Simulation summary

Compound	Symmetry	Theory	Remark	Result
NiCuO2	C2/m	HSE06	-	mean altermagnetic spin-splitting energy calculated with the HSE06 hybrid functional 0.035 eV
FeCuSrO3	P4/nmm	r2SCAN+U	-	calculated bandgap energy 1.0 eV
SrLa2Re4O12	Pm	HSE06	-	total magnetic moment per atom 0.0 Bohr magnetons per atom
cervantite (diantimony tetroxide)	-	G0W0@r2SCAN (with r2SCAN's spin-orbit coupling added)	-	calculated lowest direct G₀W₀ quasiparticle gap including SOC 3.96 eV; calculated E_g,dir − E_g (G0W0+SOC) 0.04 eV
CdRu3W3	P-3m1	r2SCAN	-	total magnetic moment per atom 0.0 Bohr magnetons per atom
CrAuS2	P63/mmc	HSE06	-	total magnetic moment per atom 0.0 Bohr magnetons per atom
Sr6ZrTi3Tc2O18	C2/m	r2SCAN+U	-	total magnetic moment per atom 0.0 Bohr magnetons per atom
AuPd6CoSe4S4	P-4	PBEsol	the magnetic order is undecided	maximum local magnetic moment 0.50 μ_B; spontaneous magnetization 0.00 T; magnitude of the spin polarisation P at the Fermi energy 0.00 %; E(lowest non-FM order) − E(FM) -1 meV per magnetic atom
Cu2ZrO3	I4/mmm	r2SCAN	-	density 5.49 g/cm³; E_hull (compound itself excluded from the hull) 279 meV/atom; cohesive energy per atom 5.52 eV per atom; electronic DOS g(E_F) 0.08 per eV per atom
Ba2NiRuTe6	P21212	r2SCAN	-	total magnetic moment per atom 0.0 Bohr magnetons per atom
Sn3Ba3N4	P21/c	r2SCAN	-	total magnetic moment per atom 0.0 Bohr magnetons per atom
ScBiO2	R-3	r2SCAN+rVV10	-	calculated bandgap energy 0.0 eV
Fe6Nb7B8	P6/m	r2SCAN	-	density 7.78 g/cm³; E_hull (compound itself excluded from the hull) 65 meV/atom; cohesive energy per atom 6.37 eV per atom; electronic DOS g(E_F) 0.31 per eV per atom
Ga2AgAs	P3	r2SCAN+rVV10	-	density 6.72 g/cm³; E_hull (compound itself excluded from the hull) 62 meV/atom; cohesive energy per atom 3.24 eV per atom; electronic DOS g(E_F) 0.16 per eV per atom
W2Th2O7	Fd-3m	r2SCAN	-	density 10.51 g/cm³; E_hull (compound itself excluded from the hull) 422 meV/atom; cohesive energy per atom 7.06 eV per atom
Mo2NiCl8	C2/m	r2SCAN+U+rVV10	-	rigidity modulus 12 GPa; Young modulus 31 GPa